Computed values

With transition-state theory on optB88-vdW//r2SCAN+rVV10 (no better than guessing on published processes), we obtain for the initial uptake of (cyclopentadienyl)trimethoxohafnium after the inhibitor acetylacetone (enol) (100 Pa; a layer with a one-molecule gap in each cell wherever it stays) on bare tungsten(110) versus amorphous SiO₂, OH coverage 4.1 nm⁻² (precursor pressure at the surface 10 Pa) (remark: r2SCAN+rVV10 missed its lab check on sticking probabilities; first steps on ideal surfaces, not a film's selectivity; one patch of a glass that a learned potential made; the slab has a lower form; this approach missed its lab check on selectivity; uptake on W(110) is rough) a log10 of the ratio of the uptake rate on W(110) to that on SiO₂ at 250 °C of -3.0 and a log10 of the ratio of the uptake rate on W(110) to that on SiO₂ at 350 °C of -4.2.